Simulation summary

| Formula | Space group | Functional | Remark | ω_max(Γ) [cm⁻¹] |
|---|---|---|---|---|
| Ba₄MgTe₅ | I4/mmm, No. 139 | GGA-PBEsol | without LO-TO splitting | 187 |